Formula & System & Theory & Remark & Result \\
\hline
In-Zn-O in the amorphous phase (In:Zn at. ratio 1:3) & O atom (bonded to 1 In and 3 Zn; 3.06 Å from the defect) at an O vacancy (charge 0; the missing O was bonded to 3 In and 1 Zn; nearest metals In at 2.0 Å, In at 2.0 Å, In at 2.7 Å, Zn at 2.7 Å and Zn at 2.9 Å) & DFT (r2SCAN) & not checked against measurements; a learned potential made the glass; it may ionize in a larger cell; with the core hole its sign may differ & initial-state O 1s core-level binding energy shift relative to the O average in the defect-free film -0.29 eV; initial-state O 1s core-level binding energy shift relative to the same atom in the defect-free structure 0.07 eV \\
bare Rh(111) & Ru atom (bonded to 4 O, and to Rh of the surface) of intact adsorbed RuO4, coverage 1.01 per nm² & RPBE ΔSCF on r2SCAN+rVV10 geometries & its lab check passed, but had no case like this; partly dissociated, with a bond stretched by over 18%; its calibration, in a metal, may not carry over; at best metastable, as a reacted form is lower; less sure for a transition metal in a compound & Ru 3d5/2 BE (vs. E$_F$, one-point calibration to experiment) 281.59 eV \\